First-principles data

[DFT-r2SCAN] HfCo2Ga (Fm-3m), -3% uniaxial strain along [111], other dimensions held (remark: without LO-TO splitting): highest zone-center phonon = 249 cm⁻¹
[PET-OMat-S (machine-learned potential)] In4PBi3 (P-43m) (remark: without LO-TO splitting): highest zone-center phonon = 247 cm⁻¹
[DFT-PBEsol] Cs2CaS2 (Ibam) (remark: without LO-TO splitting): highest zone-center phonon = 309 cm⁻¹
[DFT (LDA)] BeAg2TiS4 (I-42m) (remark: without LO-TO splitting): highest zone-center phonon = 490 cm⁻¹
[DFT-HSE06] KGeO6I (P312) (remark: without LO-TO splitting): highest zone-center phonon = 739 cm⁻¹
[optB88-vdW] TaWSSe3 (P3m1) (remark: without LO-TO splitting): highest zone-center phonon = 360 cm⁻¹
[MACE-MPA-0 (machine-learned potential)] Cu6Te3Se (R3) (remark: without LO-TO splitting): highest zone-center phonon = 190 cm⁻¹
[MEAM (force field)] fluorite-type PtAl2 (Fm-3m), -3.6% uniaxial strain along [001] (remark: without LO-TO splitting): highest zone-center phonon = 401 cm⁻¹
[GFN1-xTB (tight binding)] In4P3Sb (Pmm2) (remark: without LO-TO splitting): highest zone-center phonon = 337 cm⁻¹
[PET-OMAD-S (machine-learned potential)] Ga2Se2Te (Immm) (remark: without LO-TO splitting): highest zone-center phonon = 223 cm⁻¹
[DFT-PBEsol] LaPdMnGe2 (I-4m2), +2% biaxial strain in the (110) plane, other dimensions held (remark: without LO-TO splitting): highest zone-center phonon = 220 cm⁻¹
[DFT-HSE06] Ru2Si (I4/mmm), on the lattice of Pt2Si (remark: without LO-TO splitting): highest zone-center phonon = 360 cm⁻¹
[DFT-r2SCAN] BaLaIr2Ge6 (Amm2), on the lattice of BaSrIr2Ge6 (remark: without LO-TO splitting): highest zone-center phonon = 248 cm⁻¹
[DFT-HSE06] Ti2MoAu (Fm-3m) (remark: without LO-TO splitting): highest zone-center phonon = 244 cm⁻¹
[MACE-MPA-0 (machine-learned potential)] Ir2InGe (P4/mmm) (remark: without LO-TO splitting): highest zone-center phonon = 209 cm⁻¹
[r²SCAN+D3(BJ)] Cs2NaGaH6 (Fm-3m) (remark: without LO-TO splitting): highest zone-center phonon = 1416 cm⁻¹